{"formula": "reactant complex (RC) for the ligand-exchange reaction Nb(CH₃)₃Cl₂ + BH₃ → NbH(CH₃)₂Cl₂ + BH₂CH₃ in the gas phase", "case": "in the singlet electronic state", "xc": "ωB97X-D3(BJ)", "Mayer bond order of the additional Cl–B bond between the two reactants": 0.91, "Hirshfeld partial charge summed over the first reactant's atoms [e]": 0.12}